## 4H-SiC (space group P63mc), Cl on C's site, 4H polytype, charge +1, on the C site with 4 Si at 1.88 to 1.90 Å, atom: Cl with 4 Si at 2.25 to 2.62 Å, part of the defect
PBEsol ΔSCF on r²SCAN geometries results
remark: such values missed their lab check, which had only other elements; the ground state's spin is unsure
ΔE$_B$(Cl 2p) relative to Cl_C (q = +3): -1.12 eV